Computed values

bare Cu(111) slab, one impact of a neutral 50 eV Ar atom, 30° off-normal incidence, aimed along a line 0.53 Å from one top-layer Cu atom and 1.92 Å from another, substrate temperature 0 K, depths relative to the highest substrate atom, negative above it
functional: r2SCAN molecular dynamics
remark: one trajectory, not a mean
projectile KE after 25.3 fs: 11.87 eV
projectile KE after 30.3 fs: 8.31 eV
projectile KE after 52.9 fs: 6.97 eV
projectile KE after 74.1 fs: 8.05 eV
projectile KE after 84.5 fs: 8.15 eV
projectile KE after 105.2 fs: 8.17 eV